Crystal  Symmetry  Method  Remark  Formation enthalpy [eV/atom]
ZnNiBe6  No. 166  HSE06  doubtful: it includes the strain energy of another functional's geometry  -0.1